Formula	Case	Method	Remark	Result
a-Si3N4 (NH2 areal density = 4.3 nm⁻², NH areal density = 4.3 nm⁻²)	etch step (*N)SiF3 + HF(g) → *NH + SiF4(g) (HF breaking the last Si-N back bond; once the site has reacted with 2 HF), four-coordinate Si site, Si-F = 1.57/1.58/1.59 Å and Si-N = 1.68 Å in the initial state, 1.68 Å bond dissociates, 1.16 nm² periodic cell	r2SCAN+rVV10	this method missed its lab check on barriers; a higher saddle may lie on the way; its edge-sharing tetrahedra may be unusually reactive; one patch of a glass that a learned potential made; one site of one small amorphous model; the reference surface relaxed to a lower form; the surface is metastable, as it has a lower form	activation barrier (from the adsorbed state) 1.66 eV; transition-state energy (relative to the separated reactants) 0.82 eV; reverse barrier (from the adsorbed products) 2.00 eV
amorphous SiO2 surface with 1.4 free OH/nm²	etch step (*O)3Si(OH) + HF(g) + H2O(g) → (*O)3SiF + H2O(g) + H2O(g) (HF replacing OH, with H2O as the proton's relay), Si site with initial Si-O bond lengths of 1.62, 1.63, 1.65 and 1.66 Å, cleavage of the 1.62 Å bond, 1.45 nm² surface cell	HSE06-D3(BJ)//r2SCAN+rVV10 with a ωB97M-V cluster correction	r2SCAN+rVV10 missed its lab check on barriers; one patch of a glass that a learned potential made; one site of one small amorphous model; the surface is metastable, as it has a lower form	activation barrier (from the adsorbed state) 0.70 eV; transition-state energy (relative to the separated reactants) -0.49 eV; reverse barrier (from the adsorbed products) 0.57 eV; overall barrier (largest rise from any state to a later one, desorption included) 0.82 eV
Ge(111), with one H on each top Ge atom	etch step (*Ge)SiCl3 + HF(g) → *GeH + SiCl3F(g) (HF breaking the last Si-Ge back bond), 1.25 nm² cell	r2SCAN+rVV10	this method missed its lab check on barriers	activation barrier (from the adsorbed state) 1.76 eV; transition-state energy (relative to the separated reactants) 1.53 eV; reverse barrier (from the adsorbed products) 2.64 eV
Cl-covered Ge(001)-2×1	reaction Sn (second layer) + Ge (top layer) → Sn (top layer) + Ge (second layer) (direct exchange between the top two layers; the two bonded atoms swap places directly, with no adatom or vacancy to help), 2.56 nm² cell	r2SCAN+rVV10	not checked against measurements; a structure isn't fully relaxed	activation barrier 2.27 eV; reverse barrier 2.49 eV